compound & symmetry & system & theory & remark & binding energy to the dislocation (positive = attractive) at a Fermi level 0.34 eV above the VBM [eV] & binding energy to the dislocation (positive = attractive) at a Fermi level 2.18 eV above the VBM [eV] \\
\hline
SiC & #216 & O_C at the C core of the Lomer edge dislocation, Burgers vector 1/2⟨110⟩, line along ⟨110⟩, glide plane (001), core structure: 5/7 ring, one defect per 12.3 Å of line & HSE06 on r²SCAN geometries & the same calculation in r2SCAN missed its lab check in Si; may be much too strong, as the cell's other dislocations add to the shear; the crystal between the cell's cores is strongly sheared & 1.22 & 1.80 \\